Simulation summary

With DFT-PBEsol, we obtain for the H_O defect (4-fold site) in perovskite LaYO3 (1 in 24) a ΔE_sub of 5.85 eV.

Calculations on YAuSi [P-6m2] with DFT-PBEsol (remark: doubtful: it relaxed to a cell whose proportions differ from the given one's by over 8%) yield a θD from the mean sound velocity of 284.3 K.

Calculations on the (010) surface of Sc4GaN5 [Immm] (6.7 Å film) with SCAN+rVV10 yield an electron affinity of 3.01 eV.

With DFT (LDA), we obtain for the Cu_Zn defect (site 3 of 3) in Hg3Zn3S4Se2 [Pmm2] (1 in 6) (remark: doubtful: it includes the strain energy of another functional's geometry) a ΔE_sub of 1.43 eV.

Calculations on the (001) surface of Ti6AuGa5 [Immm] (11.8 Å film) with DFT-PBEsol yield a surface energy per unit area of 1.70 J m-2.

With OFR2, we obtain for a neutral La vacancy in CaLa2Pt2 [P4/mbm] (30-atom cell, from the pure elements) (remark: doubtful: it includes the strain energy of another functional's geometry) an E_f of 2.69 eV.

With PET-MAD-S 1.6 (machine-learned potential), we obtain for Hg3STe2 [Imm2] (remark: without LO-TO splitting) a top zone-centre optical mode of 237 cm^-1.

Calculations on the Au_Sn[0] defect in Sr3Au2Sn2 [C2/m] (28-atom cell) with DFT-PBEsol yield a DOS within ~0.4 eV of EF of 0.505 states/eV per atom.

Calculations on Ta5VRhNi [Pmm2] with DFT-PBEsol yield an enthalpy of formation of -0.19 eV/atom.

With PET-OMat-S (machine-learned potential), we obtain for CsRb2Au3SbAs [R3m] a Hill-averaged shear modulus GH of 4.96 GPa, an aggregate Young's modulus Y (VRH) of 13.52 GPa, a largest normal-mode wavenumber at the simulation cell's Brillouin-zone center of 208.4 cm^-1, an energy relative to the composition-weighted average of CsRb2Au3As2 and CsRb2Au3Sb2 in their R-3m forms of 0.156 meV per atom, a Poisson's ratio (Hill) of 0.362 and a longitudinal sound speed in the polycrystalline material of 1.880 km/s.

With SOGGA, we obtain for a Ca3Sn(10-11) slab [P63/mmc] (8.2 Å film) a WF of 3.06 eV.

With r2SCAN+SOC, we obtain for a neutral S vacancy in Pd3Sb2S2 [I213] (28-atom cell) (remark: doubtful: the cells may differ in a second way, such as a distortion that only some of them made, so their differences needn't come from the stated change) a DOS within ~0.4 eV of EF of 0.325 states/eV per atom.

Calculations on Ag4Au5Cu [P2/m] with DFT-r2SCAN yield a DOS within ~0.4 eV of EF of 0.252 states/eV per atom.

Calculations on the As_S defect in Zn4S2SeTe [P-4m2] (1 in 8) with DFT-HSE06 yield a computed largest gap near EF of 1.835 eV and a computed ε(lowest unoccupied) − ε(highest occupied) of 0.000 eV.

Calculations on the V_As[0] defect (site 5 of 5) in In2Ga2BAs5 [Cm] (50-atom cell, from the pure elements) with DFT (LDA) (remark: doubtful: it includes the strain energy of another functional's geometry) yield an E_f of 1.67 eV.

Calculations on the As_S defect (site 5 of 5) in MgZn7S5Se3 [P3m1] (1 in 15) with DFT-HSE06 yield a computed ε(lowest unoccupied) − ε(highest occupied) of 0.000 eV.

With HISS, we obtain for SrGaSi [P-6m2] a DOS within ~0.4 eV of EF of 0.286 states/eV per atom.

Calculations on a VW(110) slab [P4/nmm] (8.7 Å film) with DFT-HSE06 yield a computed energy band gap of 0.00 eV.

Calculations on the V_N[0] defect in InN [I4/mmm] (under -2.4% of biaxial strain in the (001) plane, 32-atom cell) with LAK yield a DOS within ~0.4 eV of EF of 0.161 states/eV per atom.

Calculations on HfAu4Ga [Cmmm] with DFT-HSE06 yield a DOS within ~0.2 eV of EF of 0.180 states/eV per atom.

With PBE0, we obtain for a neutral Zn interstitial in Zn6SSe2Te3 [P3m1] (36-atom cell) a computed largest gap near EF of 2.179 eV and a computed ε(lowest unoccupied) − ε(highest occupied) of 2.179 eV.

With DFT-HSE06, we obtain for ZrFe4SiGe [Cmmm] (remark: doubtful) an enthalpy of formation of -0.31 eV/atom.

With DFT-PBEsol, we obtain for a neutral As interstitial in Ga6AlAsSb6 [R3m] (42-atom cell) a DOS within ~0.4 eV of EF of 0.139 states/eV per atom.

With BEEF-vdW, we obtain for the Si_C defect (next to 2 Ta and 4 Ti) in TaTi4C5 [I4/m] (1 in 15) a DOS within ~0.4 eV of EF of 0.248 states/eV per atom.